{"compound": "Ba2Ca(BO3)2", "space_group": "C2/m", "system": "(001) surface, ending in Ba over 2 O, from the bulk band edges", "method": "r²SCAN", "electron affinity [eV]": -0.5}